| Formula | System | Functional | Remark | Result |
|---|---|---|---|---|
| SiH4 on Si-terminated TaSi2(10-12) with a preadsorbed N(CH3)2 density of 3.9 × 10¹⁴ cm⁻² | 1.53 nm² cell | optB88-vdW//rev-vdW-DF2 | the same calculation in rev-vdW-DF2 missed its lab check on clean surfaces; the layer rearranges into a higher form than its reference, and a lower one may exist | E_ads (negative if bound) -0.12 eV |
| C6H6 on O/Mo(321) at an O precoverage of 16.2 atoms/nm² | 1.11 nm² cell | r²SCAN+rVV10//rev-vdW-DF2 | the same calculation in rev-vdW-DF2 missed its lab check on clean surfaces | E_ads (negative if bound) -0.69 eV |
| SiH4 on Ru(0001) with 3.1 Me-amd nm⁻² preadsorbed | 1.59 nm² cell, Me-amd: N,N'-dimethylacetamidinate | r²SCAN+rVV10//rev-vdW-DF2 | the same calculation in rev-vdW-DF2 missed its lab check on clean surfaces; an adsorbed state may be short-lived; it may split as it lands | E_ads (negative if bound) -2.30 eV |
| adsorbed Si2H6 on clean GaN(10-10) | coverage 1.01 per nm², intact | r²SCAN+rVV10 | not checked against measurements; at best metastable, as a reacted form is lower in r2SCAN+rVV10 | adsorption energy E_ads (negative = exothermic) -0.74 eV |
| clean monoclinic HfO2(-111) substrate after TiI4 adsorption | coverage 0.76 per nm², intact | RPBE-D3//r²SCAN+rVV10 | not checked against measurements; at best metastable, as a reacted form is lower in r2SCAN+rVV10 | adsorption energy E_ads (negative = exothermic) -2.55 eV |
| Ir(100) surface with adsorbed Ir(acac)(CO)2 | acac: acetylacetonate | r²SCAN+rVV10//rev-vdW-DF2 | the same calculation in rev-vdW-DF2 missed its lab check | E_ads (negative if bound) -4.10 eV; formation energy referenced to solid Ir and gas-phase CH4, H2O and H2 6.91 eV |
| EtSH adsorbed on bare anatase TiO2(001) | coverage 0.78 per nm², intact | rev-vdW-DF2//r²SCAN+rVV10 | not checked against measurements; the real surface's reconstruction is left out; the surface is metastable, as it has a lower form; at best metastable, as a reacted form is lower in r2SCAN+rVV10; a bond of the surface opens | adsorption energy E_ads (negative = exothermic) -0.98 eV |
| Zr(NEtMe)4 adsorbed on hydroxylated bixbyite In2O3(111), with 3.4 bridging OH per nm² | coverage 0.56 per nm², intact | r²SCAN+rVV10 | not checked against measurements; at best metastable, as a reacted form is lower in r2SCAN+rVV10; a bond of the surface opens | adsorption energy E_ads (negative = exothermic) -1.87 eV |
| Cu(P(CH3)3)(acac) adsorbed on Al-terminated θ-CuAl2(001) precovered with 15.9 Al per nm² | 1.83 nm² cell, acac: acetylacetonate | RPBE//rev-vdW-DF2 | the same calculation in rev-vdW-DF2 missed its lab check on clean surfaces; an adsorbed state may be short-lived | E_ads (negative if bound) -0.75 eV |
| CoCp2 adsorbed on Co/Si-terminated CoSi(100) precovered with 6.4 Cl per nm² | 1.56 nm² cell | rev-vdW-DF2 | this method missed its lab check on clean surfaces; includes a transfer of charge that depends on the cell, and is probably overstated | E_ads (negative if bound) -2.21 eV |
| clean monoclinic ZrO2(-111) substrate after HI adsorption | coverage 0.75 per nm², intact | rev-vdW-DF2//r²SCAN+rVV10 | not checked against measurements; at best metastable, as a reacted form is lower in r2SCAN+rVV10 | adsorption energy E_ads (negative = exothermic) -0.45 eV |
| Al(dmap)Cl2 adsorbed on Al/Cu-terminated η2-CuAl(001) (axes b < c < a) | dmap: 1-dimethylamino-2-propoxide | rev-vdW-DF2 | this method missed its lab check | E_ads (negative if bound) -2.01 eV; formation energy relative to Al(s), CH4(g), H2O(g), NH3(g), HCl(g) and H2(g) -1.51 eV |
| HBr on unpassivated amorphous Al2O3 | coverage 0.90 per nm², intact | RPBE-D3//r²SCAN+rVV10 | not checked against measurements; one small patch, and a learned potential made the glass; at best metastable, as a reacted form is lower in r2SCAN+rVV10 | adsorption energy E_ads (negative = exothermic) -0.52 eV |
| iodine adatom on the (111) surface of platinum | - | r²SCAN+rVV10//rev-vdW-DF2 | the same calculation in rev-vdW-DF2 missed its lab check | E_ads (negative if bound) -3.25 eV; formation energy referenced to gas-phase HI and H2 -2.16 eV |
| SiMe4 adsorbed on fluorinated bixbyite Y2O3(111), with 3.1 bridging F per nm² | coverage 0.52 per nm², intact | r²SCAN+rVV10 | not checked against measurements | adsorption energy E_ads (negative = exothermic) -0.69 eV |
| bis(trimethylsilyl)amine adsorbed on the bare (100) surface of Cu | coverage 0.99 per nm², intact | vdW-DF2 | the same calculation in r2SCAN+rVV10 missed its lab check | adsorption energy E_ads (negative = exothermic) -0.61 eV |